Within PBEsol, SnBi2Se2Te2 (space group I-4m2) is found to have a mean atomic volume of 30.7 Å^3/atom.
TaZrCN (space group R-3m) was studied in r2SCAN, where its mean atomic volume equals 11.7 Å^3/atom.